Calculations on tetragonal Fe2B (I4/mcm) (at 4 GPa) with DFT (PBEsol) yield a net spin moment of 1.04 μ_B/atom. When Fe2B (I4/mcm) at ambient pressure is measured, the saturation moment per atom is 1.27 μB (extrapolated to 0 K).
With DFT (PBEsol), we obtain for cubic ordered HgTe0.25Se0.75 (P-43m, No. 215) a ρ of 8.013 g/cm³, an average distance from each atom to its closest neighbor of 2.685 Å, a lattice constant a of 6.230 Å, a mean interatomic distance between tellurium and its 4 nearest neighbouring atoms of 2.780 Å and a mean interatomic distance between selenium and its 4 nearest neighbouring atoms of 2.671 Å.